Computed values

ordered Na1.5Li0.5Se (space group P-4m2, tetragonal) by DFT (PBEsol) (remark: without LO-TO splitting) => maximum zone-center phonon frequency (no LO-TO splitting) 291 cm^-1
CrAsS4 (space group C2/m, monoclinic) by r2SCAN+rVV10 (remark: without LO-TO splitting) => maximum zone-center phonon frequency (no LO-TO splitting) 379 cm^-1
Hf3VC4 (space group Pm-3m, cubic) by HSE06 hybrid DFT (remark: without LO-TO splitting) => maximum zone-center phonon frequency (no LO-TO splitting) 633 cm^-1
Ru2Al3 (space group I4/mmm), +2.25% shear strain between [100] and [001] by PET-MAD-S 1.6 (machine-learned potential) (remark: without LO-TO splitting) => maximum zone-center phonon frequency (no LO-TO splitting) 411 cm^-1
ordered RhSn1.5Ge0.5 (space group Fmm2, orthorhombic) by PET-OMat-S (machine-learned potential) (remark: without LO-TO splitting) => maximum zone-center phonon frequency (no LO-TO splitting) 235 cm^-1
Ti2RhPtGa2 (space group P-6m2, hexagonal) by SevenNet-l3i5 (machine-learned potential) (remark: without LO-TO splitting) => maximum zone-center phonon frequency (no LO-TO splitting) 235 cm^-1
CdHgZn5Te7 (space group R3m, rhombohedral) by Stillinger-Weber (force field) (remark: without LO-TO splitting) => maximum zone-center phonon frequency (no LO-TO splitting) 273 cm^-1
Ga3AsSb2 (space group Imm2, orthorhombic) by DFT (PBEsol) (remark: without LO-TO splitting) => maximum zone-center phonon frequency (no LO-TO splitting) 251 cm^-1